Computed values

We ran GW (G₀W₀@r2SCAN) on Be2B2O5 (P21) (start: r²SCAN) and found that its calculated bandgap energy is 11.58 eV. When cubic Pt₃Zr₃Sb₄ (I-43d) is calculated with strained cells' stresses (r2SCAN), the longitudinal modulus M passed to AMSET is 207 GPa. When tetragonal Cu₂CaNaH₆ (P4/mmm) is calculated with r2SCAN meta-GGA, the mass per unit volume is 3.68 g/cm3, the decomposition energy (negative if stable) is 20 meV/atom, the E_coh is 2.75 eV atom⁻¹ and the density of states at the Fermi level is 0.11 per eV per atom. When the tetragonal HgCu₂SiTe₄(001) surface (I-4) is calculated with r2SCAN meta-GGA (remark: may be polar), the surface formation energy is 0.42 J/m^2. When tetragonal TaGaO₄ (I4₁md) (temperature: 300) is calculated with Boltzmann equation in PET-MAD, on a structure that the potential relaxed and DFT didn't, the relative coherence contribution to the lattice thermal conductivity at room temperature (BTE, machine-learned potential) is 7.75 %, the four-phonon scattering rate normalized to the total rate for heat-carrying phonons at room temperature (BTE with MLP force constants) is 6.1 %, the phonon mean-free-path at a normalised accumulated thermal conductivity of 0.5 at room temperature (Peierls–Boltzmann equation, ML interatomic potential) is 18.5 nm, the lattice thermal conductivity κa at room temperature (Boltzmann transport, ML potential) is 6.89 W m-1 K-1, the κL along b at room temperature (BTE, MLIP) is 6.89 W m-1 K-1 and the c-axis phonon thermal conductivity κph at room temperature (Boltzmann transport equation, MLFF) is 9.30 W m-1 K-1. We ran r2SCAN meta-GGA on Ge3Ir2Te3 (R-3) and found that its E_form is -0.40 eV atom⁻¹. We ran DFT (PBEsol) on trigonal Sc₃B₃N (P-3m1) and found that its E_form is -1.15 eV atom⁻¹. When Sc3SeS2 (P-3m1) is calculated with r2SCAN meta-GGA, the mass per unit volume is 4.15 g/cm3, the decomposition energy (negative if stable) is 47 meV/atom, the E_coh is 5.43 eV atom⁻¹ and the density of states at the Fermi level is 0.53 per eV per atom. When GaGeNbO6 (P42nm) is calculated with HSE06 hybrid DFT, the calculated direct band gap is 3.35 eV, the mass per unit volume is 5.94 g/cm3 and the decomposition energy (negative if stable) is 58 meV/atom. When the rhombohedral GeSe(01-12) surface (R3m) is calculated with r2SCAN+rVV10, the surface formation energy is 0.35 J/m^2. We ran r2SCAN meta-GGA on Cs2Te2S (P21) and found that its electronic dielectric permittivity εel (r2SCAN meta-GGA) is 5.64. When spinel Y₂CaS₄ is calculated with HSE06 hybrid DFT, the calculated bandgap energy is 3.53 eV.